{"formula": "HoBi2O4Br", "sg": "#123", "case": "at T = 300 K", "xc": "r²SCAN", "median mean free path of heat-carrying phonons [nm]": 38, "median group velocity v_g of the heat carriers [km/s]": 2.1, "median phonon scattering time for heat-carrying modes [ps]": 18}
{"formula": "NiPdF6", "sg": "R-3", "case": "at 300 K", "xc": "r2SCAN+U", "median mean free path of heat-carrying phonons [nm]": 37, "median group velocity v_g of the heat carriers [km/s]": 3.2, "median phonon scattering time for heat-carrying modes [ps]": 11}